DFT results

PBE0-D3(BJ)//ωB97X-D3(BJ) run on gas-phase DEA channel CuCl(CO) + e⁻ → Cu(CO)⁻ (as loosely bound fragments) + Cl (remark: not checked against measurements; a ground state's spin is unsure) finished: thermochemical threshold at 0 K = 4.25 eV
RPBE//rev-vdW-DF2 run on breakup of surface-bound SiF₂N(CH₃)₂ into surface-bound SiFN(CH₃)₂ and F fragments on (021)-oriented, Si-terminated C49 TiSi₂ (crystal axes chosen so that a < c < b) finished: E_a from the adsorbed reactant = 0.38 eV
RPBE//r2SCAN+rVV10 run on HfF₄(100) surface with one added formula unit of HfF₄, ligand transfer F* + SiHCl(CH3)2 → Cl* + SiHF(CH3)2, which hands Cl to the added Hf atom (originally bonded to 6 F), 1.52 nm² slab cell (remark: not checked against measurements) finished: adsorption energy of the unreacted molecule (negative = exothermic) = 0.02 eV, reaction energy ΔE = E(separated products) − E(separated reactants) = 0.00 eV, reaction energy from the separated reactants to the adsorbed products, before desorption = -0.07 eV, E_des of the gaseous product = 0.07 eV
rev-vdW-DF2//r2SCAN+rVV10 run on adsorption structure of CO₂ on bare, non-hydroxylated m-ZrO₂(1̄11), adsorbed without dissociation, 0.75/nm² finished: adsorption energy E_ads (negative = exothermic) = -1.07 eV